According to r2SCAN+rVV10, Pt6 Si1 [P4/mmm] has a ΔEf of -0.31 eV/atom.